Within B3LYP-D4/C-PCM, the second intermediate in the NH3-assisted hydrolysis of the Si–N bond of Si(OH)2F-NHSiH3 (silicon nitride cluster model) in aqueous solution (3 further explicit waters, etchant at 1 mol/L, associative path; at this point: adduct) is found to have a r(Si–N_leaving) of 1.987 Å. Within B3LYP-D4/C-PCM, intermediate no. 3 in the aqueous reaction of the HF2⁻ anion that cleaves the Si-N bond of SiF3-NHSiH3, a silicon-nitride cluster model (6 further explicit waters, etchant at 1 mol/L, associative path; at this point: adduct) is found to have a r(Si–N_leaving) of 1.947 Å, a new Si–O bond length of 1.640 Å and a ∠(new ligand–central atom–leaving group) of 88 deg. Within B3LYP-D4/C-PCM, intermediate 1 for NH3-assisted Si-N hydrolysis of Si(NH2)(OH)2-NHSiH3 (Si3N4 cluster model) in water (3 further explicit waters, etchant at 1 mol/L, associative path; at this point: adduct) is found to have a r(Si–N_leaving) of 1.743 Å. the second intermediate (IM2) in Si-N bond cleavage by H3PO4(aq) in silicon nitride modeled as the cluster Si(NH2)2(OH)-NHSiH3 (6 further explicit waters, etchant at 1 mol/L, associative path; at this point: adduct) was studied in B3LYP-D4/C-PCM, where its r(Si–N_leaving) equals 1.737 Å. Within B3LYP-D4/C-PCM, the first intermediate in the aqueous cleavage of the Si-N bond of Si(NH2)(OH)2-N(SiH3)2 (a cluster model of silicon nitride) by HF with H3PO4 (3 further explicit waters, etchant at 1 mol/L, its parts already together, associative path; at this point: adduct) is found to have a r(Si–N_leaving) of 1.747 Å, a new Si–F bond length of 1.773 Å and a ∠(new ligand–central atom–leaving group) of 92 deg. Within B3LYP-D4/C-PCM, the third transition state in the aqueous cleavage of the Si-N bond of Si(NHSiH3)2(NH2)-NH2 (a cluster model of silicon nitride) by H3PO4 (3 further explicit waters, etchant at 1 mol/L, associative path; at this point: Si-N breaks) is found to have a r(Si–N_leaving) of 2.799 Å and an imaginary frequency magnitude of 84 cm-1. Within B3LYP-D4/C-PCM, the second transition state in the aqueous cleavage of the Si-N bond of Si(OH)3-NHSi(CH3)3 (a cluster model of SiCN) by water (helped by H3PO4) (3 further explicit waters, etchant at 1 mol/L, associative path; at this point: H transfer) is found to have a r(Si–N_leaving) of 1.958 Å and an imaginary frequency magnitude of 629 cm-1. TS2 of Si-N bond scission in the Si(NH2)3-NH2 cluster (silicon nitride model) under aqueous acid hydrolysis by H3O⁺ (6 further explicit waters, etchant at 1 mol/L, associative path; at this point: H transfer) was studied in B3LYP-D4/C-PCM, where its r(Si–N_leaving) equals 2.045 Å and its imaginary frequency magnitude equals 335 cm-1.